## Au3Br2 [Cmcm]
r²SCAN+D4 results
magnetic moment per atom: 0.0 μ_B/atom

## triclinic TlSbS2 [P-1]
r²SCAN+rVV10 results
compression modulus: 24 GPa